Calculated properties

When S replacing Cl in a sheet of LiO2Cl (1 of 8 replaced) is calculated with HSE (remark: doubtful), the valence band maximum below the vacuum level is 5.23 eV.
When a sheet of SbAsTe3 [C2/m] (1 layer) is calculated with HSE03, the valence band maximum below the vacuum level is 4.88 eV.
We ran r2SCAN+D3(BJ) on a sheet of ZrSSe [Pmn21] (5 layers) (remark: doubtful) and found that its valence band maximum below the vacuum level is 6.09 eV.
When the Ga3Al2N2P3 (0 1 0) surface [Cm] (3.6 Å thin film) is calculated with HSE, the valence band maximum below the vacuum level is 6.36 eV.
We ran HISS+SOC on the SrAgBiSe3 (0 1 0) surface [P2_1/m] (8.4 Å thin film) and found that its valence band maximum below the vacuum level is 5.87 eV.
When the (110) surface of InSnI3 [C2/m] (17.2 Å film) is calculated with GGA-PBEsol, the valence band maximum below the vacuum level is 5.29 eV.
When the ordered Sc0.6In0.2Ga0.2N (0 1 0) surface [Imm2] (4.5 Å thin film) is calculated with MS0, the valence band maximum below the vacuum level is 4.10 eV.
We ran vdW-DF2 on a neutral Cu vacancy in a sheet of Cu2CrS4 (supercell of 28 atoms) and found that its valence band maximum below the vacuum level is 5.79 eV.